First-principles data

Pb2ZrHfO6 in P4mm, no. 99 was studied in SevenNet-l3i5 (machine-learned potential), where its cell volume per atom equals 14.9 Å³/atom.